Calculated properties

r²SCAN predicts that neutral niobium on the carbon site (next to 1 Nb and 5 Ta) in Ta5NbC3 (P1, #1) (supercell size: 36 atoms, reference: pure elements) has a defect formation energy of 9.53 eV. GGA-PBE predicts that the neutral germanium vacancy in GeO2 (I4_1/amd, #141) (30-atom supercell, Ge-rich conditions) has a defect formation energy of 10.81 eV. revPBE gives the neutral titanium vacancy (site 1 of 2) in BaSrTi2O6 (Cm, #8) (supercell size: 30 atoms, reference: pure elements) (remark: doubtful: it includes the strain energy of another functional's geometry) a defect formation energy of 14.16 eV. GGA-PBEsol predicts that a neutral Y vacancy in Y2BiO2 (I4/mmm) (under -0.75% of biaxial strain in the (001) plane (on the ordered crystal's own axes), 25-atom cell, from the pure elements) has a defect formation energy of 7.35 eV.